Simulation summary

A sheet of SnSSe in P21/m (2 layers) was studied in PBE+D3(BJ), where its cleavage energy equals 0.35 J/m².

Within r²SCAN+D3(BJ), a selenium-on-tellurium substitution in C₂As₂Te in No. 164 (1 in 7) is found to have a density of states N(E) averaged over approximately EF ± 0.4 eV of 0.234 states/eV per atom.

A lead-on-indium substitution in InN in No. 216 (1 in 16) was studied in DFT-PBE, where its unit cell dimension a equals 5.073 Å, its avg. dopant–NN distance (4 neighbors) equals 2.247 Å and its volumetric strain based on volume per atom equals 1.284 %.

The (11-20) surface plane of hcp Y (5.4 Å film) was studied in DFT-PBE (remark: doubtful: it includes the strain energy of another functional's geometry), where its surface formation energy equals 1.01 J/m².